First-principles data

formula; space group; system; theory; remark; formation energy with Fermi level in mid gap [eV]
Ca2AuSb; Fm-3m; Sn on Sb's site, in the growth that favours it most; r²SCAN+rVV10 with HSE06 band edges; -; 0.07
Cd₄SeS₃; Pmn2₁; F-on-S substitution (F_S), 2a site, fractional coordinates 0, 0.83, 0.11, growth limit where the defect forms most readily; r²SCAN+rVV10 with HSE06 band edges; further charges may be stable; 0.53
mullite-type Al₄Bi₂O₉; -; F-on-O substitution (F_O), 4g position, fractional coordinates 0.14, 0.07, 0, growth environment where the defect forms most readily; r²SCAN with HSE06 band edges; further charges may be stable; 0.15
Rb₂PtCl₆ (rubidium hexachloroplatinate); Fm3̄m; H interstitial defect (Hᵢ), in the growth regime where the defect forms most readily; r²SCAN+rVV10 with HSE06 band edges; -; 0.98
Y2Mo4O15; P21/c; Zr on Y's site, in the growth that favours it most; r²SCAN with HSE06 band edges; further charges may be stable; -0.52
Ba₂CaWO₆ (barium calcium tungstate); I4/m; Li-on-Ca substitution (Li_Ca), in the growth regime where the defect forms most readily; r²SCAN with HSE06 band edges; -; -0.30
8H-SiC; P63mc; interstitial Li, in the growth that favours it most; r²SCAN with HSE06 band edges; -; 1.14
wurtzite-stannite Cu2HgGeS4; Pmn21; Ge on Cu's site, in the growth that favours it most; r²SCAN with HSE06 band edges; further charges may be stable; 1.50